wurtzite GaAs (P63mc), -0.5% biaxial strain in the (11-20) plane / r2SCAN / lattice strain perpendicular to the (11-20) planes: 0.276 %